With r²SCAN, we obtain for K2Nb2O5F (P4/mmm, no. 123) a total magnetic moment per atom of 0.00 μB per atom.
Calculations on K2CuVSe4 (Fddd, no. 70) with PBE yield a total magnetic moment per atom of 0.00 μB per atom.
With r²SCAN, we obtain for ScCoSi3 (Cmmm) a total magnetic moment per atom of 0.00 μB per atom.
With r²SCAN, we obtain for CuFe3O6 (P21, no. 4) a total magnetic moment per atom of 0.30 μB per atom.
With rev-vdW-DF2, we obtain for K2Ta3I9 (C2/m, no. 12) a total magnetic moment per atom of 0.00 μB per atom.
With r²SCAN, we obtain for Ti2Ta2VC5 (I4/mmm, no. 139) a total magnetic moment per atom of 0.00 μB per atom.
Calculations on Mn2Fe4BP2 (Amm2, no. 38) with PBE yield a total magnetic moment per atom of 1.40 μB per atom.
Calculations on SrPtP (P-6m2, no. 187) with r2SCAN+rVV10 yield a total magnetic moment per atom of 0.00 μB per atom.